{"compound": "cubic spinel Ge3N4", "method": "DFT-PBEsol", "remark": "doubtful", "C12 [GPa]": 162.4}